Computed values

Q: What does DFT (r2SCAN) give for the rhombohedral Mg2VB5(0001) surface (R-3m)?
A: The workfunction is 4.30 eV.

Q: What does DFT (r2SCAN) give for the monoclinic Pd2ZnSi(10-2) surface (P2_1)?
A: The workfunction is 4.79 eV.

Task: estimate the DFT (r2SCAN) result for the CsCl-type PdBe(210) surface.
Answer: workfunction 4.58 eV

Q: What does DFT (r2SCAN) give for the hexagonal HfBe2(10-12) surface (P6/mmm)?
A: The workfunction is 3.95 eV.

Q: What does DFT (r2SCAN) give for the (001) surface of Ba2Y2Sc6Zn2In2O3 (I4/mmm)?
A: The workfunction is 1.78 eV.

Task: estimate the DFT (r2SCAN) result for the tetragonal MgZr2Cu2(201) surface (P4/mbm).
Answer: workfunction 3.88 eV

Task: estimate the DFT (r2SCAN) result for the rhombohedral Ca2Rh3Si(01-12) surface (R-3m).
Answer: workfunction 3.45 eV

Q: What does DFT (r2SCAN) give for the (20-1) surface of Mo3GaSi5 (C2)?
A: The workfunction is 4.52 eV.

Task: estimate the DFT (r2SCAN) result for the tetragonal Mg5RhPd5Pb(001) surface (P4/mmm).
Answer: workfunction 3.95 eV

Q: What does DFT (r2SCAN) give for the monoclinic Dy4Mg7Ge6(100) surface (C2/m)?
A: The workfunction is 3.10 eV.

Task: estimate the DFT (r2SCAN) result for the monoclinic LaCuAl3(001) surface (C2/m).
Answer: workfunction 2.63 eV

Q: What does DFT (r2SCAN) give for the tetragonal MgAu3(114) surface (I4/mmm)?
A: The workfunction is 4.67 eV.

Task: estimate the r2SCAN+rVV10 result for the trigonal hafnium ditelluride(0001) surface (P-3c1).
Answer: workfunction 4.86 eV

Task: estimate the DFT (r2SCAN) result for the monoclinic La2TiVO6(211) surface (P2_1/c).
Answer: workfunction 2.92 eV

Task: estimate the DFT (r2SCAN) result for the monoclinic Mg2Zr3N5(40-3) surface (C2/m).
Answer: workfunction 2.37 eV

Task: estimate the r2SCAN+rVV10 result for the monoclinic CuCdZnTe3(001) surface (C2/m).
Answer: workfunction 6.06 eV

Task: estimate the DFT (r2SCAN) result for the cubic Pb4Rh6O19(100) surface (I23).
Answer: workfunction 5.59 eV

Q: What does r2SCAN+rVV10 give for the hexagonal Zr5Bi3(10-10) surface (P6_3/mcm)?
A: The workfunction is 4.02 eV.

Task: estimate the DFT (r2SCAN) result for the cubic ScMgCu4(100) surface (F-43m).
Answer: workfunction 3.94 eV

Task: estimate the DFT-LDA result for the (100) surface of AuAl (P21/m).
Answer: workfunction 4.78 eV

Q: What does DFT (r2SCAN) give for the tetragonal Pt4Cu2ZnAl(112) surface (P4/mmm)?
A: The workfunction is 5.04 eV.

Task: estimate the DFT (r2SCAN) result for the orthorhombic zirconium diarsenide(110) surface (Pnnm).
Answer: workfunction 4.75 eV

Task: estimate the DFT (r2SCAN) result for the (210) surface of Mo3Al2C (P4132).
Answer: workfunction 4.34 eV

Task: estimate the DFT (PBEsol) result for the orthorhombic Mo2N3(131) surface (Cmcm).
Answer: workfunction 4.99 eV

Task: estimate the DFT (r2SCAN) result for the hexagonal CrRh2(0001) surface (P6_3/mmc).
Answer: workfunction 4.63 eV

Q: What does DFT (r2SCAN) give for the (110) surface of Ti3SbN (Pm-3m)?
A: The workfunction is 3.16 eV.

Task: estimate the DFT (r2SCAN) result for the (010) surface of NiRuP6 (C2/m) (no spin).
Answer: workfunction 4.97 eV

Task: estimate the DFT (r2SCAN) result for the orthorhombic TiCuSi(013) surface (Pnma).
Answer: workfunction 4.32 eV

Task: estimate the DFT (r2SCAN) result for the tetragonal CaYNiGa2Si(001) surface (I-4m2) (spin-unpolarized).
Answer: workfunction 2.29 eV

Q: What does DFT (PBEsol) give for the monoclinic La4YON4(201) surface (C2/m)?
A: The workfunction is 2.04 eV.

Task: estimate the DFT (r2SCAN) result for the (211) surface of Ac3GaO (Pm-3m).
Answer: workfunction 2.65 eV

Q: What does DFT (r2SCAN) give for the orthorhombic manganese phosphide(101) surface?
A: The workfunction is 4.96 eV.